RPBE//r2SCAN+rVV10 predicts that a rearranged form of bare C54-TiSi2(001), after adsorbing 5.1 F per nm² (1.57 nm² cell) (remark: a rebuilt layer, which a real surface needn't reach) has a work function of 5.82 eV and a work function change upon surface modification of 1.52 eV.